{"formula": "Ta2Sn3SSe9", "sg": "P1", "xc": "HSE06+D3(BJ)", "calculated widest band gap in the vicinity of the Fermi level [eV]": 0.396, "calculated HOMO-LUMO gap [eV]": 0.396}
{"formula": "ordered AlP0.5As0.5", "sg": "P-4m2", "xc": "mBJ", "calculated widest band gap in the vicinity of the Fermi level [eV]": 2.022, "calculated HOMO-LUMO gap [eV]": 2.022}